Calculated properties

HSE06 gives Al2GaScCa4O10 (P21/c, no. 14) a heat of formation of -3.02 eV atom⁻¹. r2SCAN predicts that NiCoMnTiSb2 (R3m, no. 160) has a heat of formation of -0.47 eV atom⁻¹. r2SCAN gives ZnCdMg2Te4 (I-4, no. 82) a heat of formation of -0.81 eV atom⁻¹. HSE06 gives Mo6Li12O23Se (P1, no. 1) a heat of formation of -2.11 eV atom⁻¹. r2SCAN predicts that Ti2TaSi2 (P4/mbm) has a heat of formation of -0.79 eV atom⁻¹. r2SCAN predicts that Sc2In4O9 (P-3c1) has a heat of formation of -2.48 eV atom⁻¹. HSE06+D3 predicts that Bi2O8Se2 (P-1, no. 2) has a heat of formation of -0.95 eV atom⁻¹. HSE06 predicts that WBe3N4 (I-42m, no. 121) has a heat of formation of -0.83 eV atom⁻¹. r2SCAN gives AgPtO3 (P-1) a heat of formation of -0.40 eV atom⁻¹. r²SCAN+U+rVV10 predicts that Co5K3O10 (C2221, no. 20) has a heat of formation of -1.36 eV atom⁻¹. r2SCAN predicts that Al17Si2P17 (R3m, no. 160) has a heat of formation of -0.66 eV atom⁻¹. r2SCAN predicts that MnSiTe3 (P-31m, no. 162) has a heat of formation of -0.30 eV atom⁻¹. r2SCAN gives Ni16Mg6P7 (Fm-3m, no. 225) a heat of formation of -0.53 eV atom⁻¹. HSE06+D3 gives AlTe (P63/mmc) a heat of formation of -0.39 eV atom⁻¹. r2SCAN predicts that PbZr5HfBa (Cmcm, no. 63) has a heat of formation of -0.12 eV atom⁻¹. HSE06 gives BiGe7O15F (P1, no. 1) a heat of formation of -1.64 eV atom⁻¹. r²SCAN+rVV10 gives ordered Cs0.5Na0.5F (Pnma, no. 62) a heat of formation of -2.91 eV atom⁻¹. r2SCAN gives V3Mo2Re4N8 (P-6m2) a heat of formation of -0.64 eV atom⁻¹. r²SCANh gives TlCu12In6Al5S24 (C2) a heat of formation of -0.79 eV atom⁻¹. r²SCAN+rVV10 predicts that MoPo2 (P63/mmc, no. 194) has a heat of formation of 0.02 eV atom⁻¹. r2SCAN gives TaGaPb2O6 (R3, no. 146) a heat of formation of -2.12 eV atom⁻¹. r2SCAN predicts that PbSc3Ti4NbO16 (P-1) has a heat of formation of -3.24 eV atom⁻¹. r²SCANh gives WSn4Ti15O40 (P1, no. 1) a heat of formation of -2.97 eV atom⁻¹. r2SCAN predicts that Dy5WB6O18 (P-1, no. 2) has a heat of formation of -3.11 eV atom⁻¹.